{"formula": "(110)-oriented cubic LiAg2Cd surface", "sg": "Fm-3m", "case": "7.0 Å thick film", "xc": "revPBE+D3(BJ)", "remark": "doubtful", "density of electronic states g(E) within roughly 0.2 eV on either side of the Fermi level [states/eV per atom]": 0.382}
{"formula": "(11-20)-oriented hexagonal AgAl surface", "sg": "P-6m2", "case": "8.8 Å thick film", "xc": "DFT-PBEsol", "surface energy γ [J m⁻²]": 1.09}
{"formula": "(101)-oriented tetragonal KInTe2 surface", "sg": "I4/mcm", "case": "11.4 Å thick film", "xc": "rSCAN", "remark": "doubtful: it includes the strain energy of another functional's geometry", "surface energy γ [J m⁻²]": 0.34}
{"formula": "(110)-oriented cubic cadmium sulfide surface", "sg": "F-43m", "case": "18.6 Å thick film", "xc": "DFT-PBE", "calculated E_gap [eV]": 1.39, "experiment": "bulk CdS (zincblende, F-43m): band gap 2.4 eV (300 K, direct)"}
{"formula": "hexagonal Zr6GaTe2", "sg": "P-62m", "xc": "DFT (r2SCAN)", "cell volume per atom [A^3/atom]": 21.9}
{"formula": "(11-20)-oriented trigonal InGaAlAs3 surface", "sg": "P3m1", "case": "8.3 Å thick film", "xc": "HSE06@PBE", "electron affinity [eV]": 3.69}
{"formula": "monoclinic TiSnS2Se2", "sg": "Pm", "case": "sheet, 1 monolayer", "xc": "PBE+D3(BJ)", "avg. NN distance r_NN [angstrom]": 2.507, "geometric thickness (center to center of the outermost atoms) [angstrom]": 3.034, "a-axis lattice constant [angstrom]": 3.537, "lattice parameter b [angstrom]": 6.446}
{"formula": "cubic ordered NaBr0.75Cl0.25", "sg": "Pm-3m", "case": "Te dopant on a Br site, x_Te = 8.33%", "xc": "r2SCAN+rVV10", "cell spin magnetic moment [μ_B]": 1, "largest atomic spin magnetic moment [μ_B]": 0.439}
{"formula": "PtPdSe2TeS", "case": "sheet", "xc": "DFT-PBE", "m_e* [m_0]": 1.00}
{"formula": "orthorhombic MgZn2O3", "sg": "Cmc21", "xc": "DFT-PBE", "formation energy from the elements [eV per atom]": -1.83}
{"formula": "rhombohedral GeC3Si12", "sg": "R3", "xc": "DFT-PBE", "mass density [g cm⁻³]": 3.101, "avg. NN distance r_NN [angstrom]": 1.996, "a-axis lattice constant [angstrom]": 8.577, "cell length c [angstrom]": 11.24, "average nearest-neighbor distance around Ge (CN = 4) [angstrom]": 2.263, "average nearest-neighbor distance around C (CN = 4) [angstrom]": 1.915}
{"formula": "MgZn3Sn2O8", "sg": "R-3m", "xc": "MACE-MPA-0 (machine-learned potential)", "cell volume per atom [A^3/atom]": 11.9}